DFT results

| Compound | Case | Theory | Remark | Result |
|---|---|---|---|---|
| amorphous Si<sub>40</sub>O<sub>70</sub> cell representing SiOₓ at x = 1.75 | reaction Si-O + HF → Si-F + H-O of one molecule with one Si-O bond, site selected for a low-lying product state, Si–O distance 1.63 Å, first shell of 4 O for the attacked Si and 2 Si for the leaving O, Si–O–Si = 139° | transition-state theory on r2SCAN+rVV10 | not checked against measurements; the glass is a bond-switching model; no tunnelling or back reaction | log₁₀(k<sub>0</sub>/s⁻¹) at 900 °C, with the zero-point term absorbed into the prefactor k<sub>0</sub> 11.9 |
| amorphous phase of In-Ga-Zn-O with 4:2:3 cation stoichiometry | O atom (bonded to 2 Ga and 1 Zn; 3.20 Å from the defect) at interstitial H (charge +1; as a hydroxyl; nearest metals Zn at 2.4 Å, In at 2.5 Å, Zn at 2.6 Å, In at 2.7 Å and Ga at 3.0 Å) | r2SCAN | not checked against measurements; a learned potential made the glass; without the cell's charged background, about 0.2 eV higher per unit of positive charge; with the core hole its sign may differ | initial-state oxygen 1s core-electron binding energy minus its mean value in the film without defects -0.18 eV; initial-state O 1s core-level shift (CLS) from the same atom's binding energy in the pristine structure 0.21 eV |